compound  space group  theory  result
LaPd5  Cmmm, No. 65  MS1  D(E) averaged from about 0.4 eV below to about 0.4 eV above E_F 0.717 states/eV per atom
PuRh2  Fd-3m  PBEsol+SOC  D(E) averaged from about 0.4 eV below to about 0.4 eV above E_F 2.000 states/eV per atom; largest local spin magnetic moment μ_spin 4.508 μ_B; maximum absolute local orbital moment 2.520 μ_B